First-principles data

| formula | system | functional | remark | Si 2p CLS vs. the mean BE inside defect-free 4H-SiC [eV] | initial-state contribution to the Si 2p core-level shift relative to the mean line position inside defect-free 4H-SiC [eV] |
|---|---|---|---|---|---|
| SiO$_{2}$ on (11$\bar{2}$0) 4H-SiC | Si atom (bonded to 3 O at 1.61 to 1.67 Å and 1 Si at 2.37 Å; 1.1 Å from the defect's centre; 2.1 Å into the amorphous SiO2 from the interface) at an O vacancy (charge -2; 2.0 Å into the amorphous SiO2 from the interface) in a stack | PBEsol ΔSCF on HSE06 geometries | atoms' shifts narrowly missed their lab check; one small model of the interface; its carriers may lie in a trap of the stack's own; the defect has rebonded away from its first site; the frozen core made Si's shifts 12% too large in test molecules; includes this model's interface dipole; not converged with the cell's size | -0.66 | -1.51 |